Simulation summary

At the r2SCAN level, IrAsSe in P213 shows a 11 component of the elastic stiffness tensor in Voigt notation of 360 GPa, a 12 component of the elastic stiffness tensor in Voigt notation of 71.3 GPa and a 44 component of the elastic stiffness tensor in Voigt notation of 92.7 GPa.

According to r2SCAN, MgIr2Zn in C2/m has a 46 component of the elastic stiffness tensor in Voigt notation of 26.1 GPa.